Simulation summary

- MgCoF₄ (space group Cmmm), under +1% of biaxial strain in the (001) plane ({001} on the underlying tetragonal axes): PBEsol largest spin moment on one atom 2.552 μB
- ordered CdS₀.₇₅Te₀.₂₅ (space group Cm), P substitutional on Te, 1 in 4: PBEsol (remark: doubtful) substitution energy 1.2 eV